Calculated properties

| compound | symmetry | functional | result |
|---|---|---|---|
| intermetallic PtCuZnGa | F$\bar{4}$3m, cubic | r2SCAN | density of states at the Fermi level with spin-orbit coupling 0.27 per eV per atom |
| intermetallic MgNb$_4$Ru$_5$ | P4/mmm, tetragonal | r2SCAN | mean Mg Bader volume 5.4 Å³; mean Nb Bader volume 13.1 Å³; mean Ru Bader volume 19.9 Å³ |